Calculated properties

At the r2SCAN+rVV10 level, a freestanding HfO2 membrane with (110) faces and 6 cation layers, derived from the tetragonal P42/nmc polymorph (Miller indices referred to a 3.6 × 3.6 × 5.2 Å cell, 3 H2O adsorbed per 26 Å² surface cell on each side) (remark: not checked against measurements; some molecules are loosely bound and turn easily; sensitive to the arrangement of H) shows a magnitude of the difference between its faces' vacuum levels of 0.01 eV.
At the CCSD(T)//ωB97X-D3(BJ) level, OH⁻ formation via the gas-phase ion-pair process Au(OH) + e → OH⁻ + Au⁺ + e (remark: not checked against measurements) shows a thermochemical threshold energy at 0 K of 9.75 eV.